Computed values

According to r2SCAN meta-GGA, Au$_{2}$Al$_{3}$Ge (space group R3m) has a heat of formation of -0.31 eV/atom. According to r2SCAN meta-GGA, CoGa$_{2}$ (space group P4/mmm) has a heat of formation of -0.20 eV/atom. According to r2SCAN meta-GGA, Mg$_{3}$Sc$_{2}$Hf$_{3}$O$_{3}$N$_{5}$ (space group P4/mmm) has a heat of formation of -2.35 eV/atom. According to r2SCAN+rVV10, CuMg$_{3}$AlTe$_{5}$ (space group C222) has a heat of formation of -0.76 eV/atom. According to r2SCAN meta-GGA, Zr13Nb3N16 (space group Pm-3m) has a heat of formation of -1.78 eV/atom. According to HSE06 hybrid DFT, SrBe$_{2}$N$_{2}$ (space group I4/mcm) has a heat of formation of -1.10 eV/atom. According to r2SCAN meta-GGA, Na$_{4}$CuCl$_{5}$ (space group C2/m) has a heat of formation of -1.77 eV/atom. At the r2SCAN meta-GGA level, ZrTl (space group Cmcm) shows a heat of formation of -0.05 eV/atom. According to HSEsol, MgBe$_{2}$Te$_{3}$ (space group Cc) has a heat of formation of -0.63 eV/atom. At the r2SCAN meta-GGA level, Cu$_{4}$TaW$_{3}$O$_{16}$ (space group P1) shows a heat of formation of -1.83 eV/atom. According to optB86b-vdW, AlGeS$_{3}$ (space group R$\bar{3}$) has a heat of formation of -0.72 eV/atom. At the r2SCAN meta-GGA level, CsSc2ThAsTe3 (space group P-3m1) shows a heat of formation of -1.46 eV/atom. At the r2SCAN meta-GGA level, Y6Ge4SiTe (space group Cmcm) shows a heat of formation of -1.06 eV/atom. According to r2SCAN+rVV10, KNbO$_{2}$ (space group P$\bar{6}$m2) has a heat of formation of -2.40 eV/atom. According to r2SCAN meta-GGA, HfGeO$_{4}$ (space group I4$_{1}$/amd) has a heat of formation of -2.81 eV/atom. At the r2SCAN meta-GGA level, V2GaC (space group P63/mmc) shows a heat of formation of -0.59 eV/atom. According to r2SCAN+rVV10, NbMo$_{2}$O$_{8}$ (space group P2$_{1}$/m) has a heat of formation of -2.35 eV/atom. According to r2SCAN meta-GGA, SrCu$_{7}$Mn$_{4}$Ge$_{4}$PSe$_{15}$ (space group P1) has a heat of formation of -0.50 eV/atom. At the r2SCAN meta-GGA level, Hf3Os2Hg2 (space group I4/mmm) shows a heat of formation of -0.42 eV/atom. At the r2SCAN+D4 level, SbN (space group P2$_{1}$3) shows a heat of formation of 0.31 eV/atom. According to r2SCAN meta-GGA, HfRu$_{8}$Si$_{7}$ (space group R3) has a heat of formation of -0.61 eV/atom. According to r2SCAN meta-GGA, Ta2ReOs4GeB2 (space group P4/mbm) has a heat of formation of -0.38 eV/atom. According to r2SCAN meta-GGA, Mn$_{2}$RuIr$_{3}$ (space group P4/mmm) has a heat of formation of -0.31 eV/atom. At the r2SCAN meta-GGA level, In$_{7}$SnGe$_{7}$BO$_{28}$ (space group P1) shows a heat of formation of -1.84 eV/atom. At the HSE06+D3 level, Pb$_{2}$UO$_{5}$ (space group Pbcn) shows a heat of formation of -2.13 eV/atom. According to r2SCAN+rVV10, Rb3AlP2 (space group Ibam) has a heat of formation of -0.59 eV/atom. According to r2SCAN meta-GGA, pyrite-type GeN$_{2}$ has a heat of formation of 0.20 eV/atom. At the r2SCAN+U level, CuAl$_{2}$SiO$_{6}$ (space group P1) shows a heat of formation of -2.68 eV/atom. At the HSE06 hybrid DFT level, KBiO$_{3}$ (space group R$\bar{3}$c) shows a heat of formation of -1.10 eV/atom. According to PBE0, Ba$_{23}$Sr$_{6}$BeO$_{30}$ (space group P1) has a heat of formation of -2.60 eV/atom. According to r2SCAN+rVV10, Zr$_{3}$Si$_{3}$TeSe$_{2}$ (space group P4/nmm) has a heat of formation of -1.13 eV/atom. According to r2SCAN meta-GGA, InMo$_{3}$O$_{6}$ (space group Cm) has a heat of formation of -1.74 eV/atom.